Simulation summary

LAK predicts that HfPtSe3Te (P3m1) (under -1% of biaxial strain in the (0001) plane) has a DOS within ~0.4 eV of E$_{F}$ of 0.177 states/eV per atom.